crystal, symmetry, system, theory, remark, result
LiNaSiH₆, P312, "neutral Li-on-Si antisite (Li_Si), supercell size: 72 atoms", r²SCAN, doubtful, total magnetization of the cell 0.327 Bohr magnetons; maximum site-projected spin moment 0.006 Bohr magnetons
3R-InAgO₂, -, "Ca atom occupying an Ag lattice site (Ca_Ag), sublattice concentration 1/7", PET-OMat-S+D3(BJ) (machine-learned potential), -, substitutional energy -3.62 eV
Bi₂PtNi (10-10), P-3m1, 11.1-Å-thick slab, mBEEF, -, workfunction 4.35 eV
fluorite-type CoSi2, Fm-3m, "Mo substituting for Co, 1 in 8", r²SCAN, -, substitutional energy 1.99 eV
orthorhombic CaZrO3, Pnma, "Ta substituting for Ca, 1 in 8", MS-B86bl, doubtful: it includes the strain energy of another functional's geometry, substitutional energy 6.08 eV
PdSi2P3, Imm2, "As substituting for P (next to 2 Pd and 2 Si), 1 in 15", rMS-RPBEl, -, "near-Fermi-level density of states (DOS, window half-width ≈ 0.4 eV) 0.133 states/eV per atom"
ordered Mn₄OsSi₀.₅Ge₀.₅, C2/m, -, r²SCAN, -, "near-Fermi-level density of states (DOS, window half-width ≈ 0.4 eV) 0.671 states/eV per atom; near-EF spin polarization -0.84 %; maximum site-projected spin moment 3.432 Bohr magnetons"
Al₄N₂PAs, P3m1, "Se atom occupying an As lattice site (Se_As), sublattice concentration 1/4", DFT-LDA, -, "near-Fermi-level density of states (DOS, window half-width ≈ 0.4 eV) 0.132 states/eV per atom"
Te4O9, R-3, "Cu substituting for Te (6-fold site), 1 in 8", MS2, "doubtful: the moment doesn't fit the electron count, so bands are partly filled on this k-mesh", computed largest spacing between adjacent energy levels near the Fermi level 1.843 eV; computed energy gap between occupied and unoccupied states 0.000 eV
PtSSe, C2/m, "ultrathin sheet, 2-layer", DFT-LDA, -, computed band gap 0.70 eV
chalcostibite CuSbS2, Pnma, "Au substituting for Cu, 1 in 8", rMS-RPBEl, doubtful: it includes the strain energy of another functional's geometry, substitutional energy 0.92 eV
Si₈Ge₃C₃Sn₂, Pm, -, SCAN+rVV10, doubtful: it includes the strain energy of another functional's geometry, energy relative to the composition-weighted average of Si₄C₃Sn and Si₄Ge₃Sn in their R3m forms 166.3 meV/atom
Ni₂LaGeSb (1 1 0), P4/nmm, 4.3-Å-thick slab, r²SCAN, -, "near-Fermi-level density of states (DOS, window half-width ≈ 0.2 eV) 0.711 states/eV per atom"
Sn₃Rh₂ (11-20), P6₃/mmc, 6.3-Å-thick slab, GGA-PBEsol, -, surface energy 1.22 J m⁻²
Co5Pd, P-3m1, -, EAM (force field), -, bulk modulus B0 183 GPa
Ga₂Si₂O₇, C2/m, "Pb atom occupying a Ga lattice site (Pb_Ga), sublattice concentration 1/8", HSE, -, computed largest spacing between adjacent energy levels near the Fermi level 2.843 eV; computed energy gap between occupied and unoccupied states 1.127 eV; total magnetization of the cell 1 Bohr magnetons; maximum site-projected spin moment 0.227 Bohr magnetons
Zn₂AgAu₂Sr, P-3m1, -, SevenNet-l3i5 (machine-learned potential), -, volume per atom 21.4 Å³ per atom
Bi₂O₂Te, I4/mmm, "Cl atom occupying a Te lattice site (Cl_Te), sublattice concentration 1/5", r²SCAN, -, "near-Fermi-level density of states (DOS, window half-width ≈ 0.4 eV) 0.129 states/eV per atom"
ZnCsBr₃, C2/m, -, r²SCAN, -, volume per atom 36.3 Å³ per atom
half-Heusler IrNbGe, -, "neutral Li in an interstitial position (Liᵢ), supercell size: 24 atoms", WC, doubtful, total magnetization of the cell 0.001 Bohr magnetons; maximum site-projected spin moment 0.000 Bohr magnetons
Ni₆LaSi₄, P-6m2, "neutral H in an interstitial position (Hᵢ), supercell size: 33 atoms", r²SCAN, -, maximum host-atom displacement Δr_max 0.069 angstrom
AuNiBaP (1 0 1), P4/nmm, 7.3-Å-thick slab, GAM, -, workfunction 3.57 eV
Au₂Pd (11-20), R-3m, 7.1-Å-thick slab, DFT-LDA, doubtful: it includes the strain energy of another functional's geometry, surface energy 1.94 J m⁻²
Bi₂ScSbSe₆, Cm, "ultrathin sheet, 2-layer", r2SCAN+D3(BJ), doubtful, electron affinity χ 5.20 eV